DFT results

Crystal & Symmetry & System & Theory & Result \\
\hline
hexagonal Cr1 Fe1 Ir1 & P$\bar{6}$m2, no. 187 & - & r²SCAN & DOS at E$_F$ with SOC 0.44 per eV per atom; cohesive energy with SOC 4.93 eV atom⁻¹ \\
hexagonal Mo1 Se6 Te2 W3 & P$\bar{6}$m2, no. 187 & - & r2SCAN+rVV10 & mean Bader basin volume V$_{Bader}$ of W 14.5 Å3; mean Bader basin volume V$_{Bader}$ of Mo 15.3 Å3; mean Bader basin volume V$_{Bader}$ of Te 28.0 Å3; mean Bader basin volume V$_{Bader}$ of Se 24.5 Å3 \\
triclinic C$_{13}$H$_{10}$CdCl$_2$N$_6$ & P$\bar{1}$, no. 2 & - & r2SCAN+rVV10 & mean Bader effective charge Q$_B$ of Cd 1.21 e; mean Bader effective charge Q$_B$ of C 0.48 e; mean Bader effective charge Q$_B$ of N -1.31 e; mean Bader effective charge Q$_B$ of H 0.18 e; mean Bader effective charge Q$_B$ of Cl -0.69 e \\
tetragonal Ni15 Zn4 Zr1 & P4/mmm, no. 123 & - & r²SCAN & magnetic moment 0.3 μB/atom \\
La2PaPuN6 & P21/c & - & r²SCAN & average electron effective mass 3.80 m_0 \\
La6SnAs2Te3 & C2/m & 119Sn Mössbauer spectrum & r2SCAN+rVV10 & tin isomer shift referenced to SnO$_2$ or CaSnO$_3$ 2.00 mm/s; Sn quadrupole splitting -0.14 mm/s; zz component of the Sn electric-field-gradient tensor in its principal axis system 1.68 ×10²¹ V/m²; Sn-site field-gradient asymmetry parameter 0.14 \\
trigonal Ga1 Pt3 Zn2 & P$\bar{3}$m1, no. 164 & - & r²SCAN & ΔE$_f$ -0.6 eV atom⁻¹ \\
SrRu(BO3)2 & R-3 & - & r²SCAN & zz component of the O electric-field-gradient tensor in its principal axis system 8.17 ×10²¹ V/m²; O-site field-gradient asymmetry parameter 0.99; O quadrupolar coupling magnitude 5.06 MHz; position of the highest-frequency peak in the oxygen NQR spectrum 1.34 MHz \\
Cs3Rb3Bi2 & P3m1 & - & r2SCAN+rVV10 shifted to the HSE06 gap & long-wavelength limit of the optical refractive index n$_∞$ 2.77; high-frequency relative permittivity 7.65; real part of the complex refractive index at 589 nm 2.42; static electronic birefringence 0.154; birefringence at 589 nm 0.202; direct absorption onset at α = 1 μm⁻¹ 0.68 eV \\
BiSb4S8 & F-43m & - & r2SCAN+rVV10 & wavelength of the reflectance dip 410 nm; dip reflectivity R$_{dip}$ 31 % \\
monoclinic Al2 K1 O6 V1 & C2/c, no. 15 & - & r²SCAN & computed E$_g$^dir 3.41 eV \\
monoclinic C$_{12}$H$_{14}$AgF$_6$N$_6$Sb & C2/c, no. 15 & - & r2SCAN + spin-orbit coupling & valence-band spin splitting 0.00 meV; k-linear spin-splitting coefficient of the valence band 0.00 eV Å; SOC-induced conduction-band spin splitting 0.00 meV; spin-splitting coefficient α$_{CB}$ 0.00 eV Å \\
V2MoPt & P4/mmm & - & r²SCAN & mean atomic volume 14 Å³/atom \\
CaMg6Ga & Amm2 & - & r²SCAN & ε″ (interband, 0.5 eV) 168; ε″ (interband, 0.75 eV) 99; ε″ (interband, 1 eV) 69; ε″ (interband, 1.25 eV) 48; ε″ (interband, 1.5 eV) 29; ε″ (interband, 2 eV) 13 \\
monoclinic MnP$_3$O$_9$ (manganese tris(metaphosphate)) & Cc, no. 9 & - & r2SCAN+U & convex hull distance ΔE$_{hull}$ 14 meV atom⁻¹; D$_{calc}$ 2.98 g/cm3 \\
tetragonal Au2 Ca1 Y1 & P4/mmm, no. 123 & - & r²SCAN & wavelength of the reflectance dip 490 nm; dip reflectivity R$_{dip}$ 26 % \\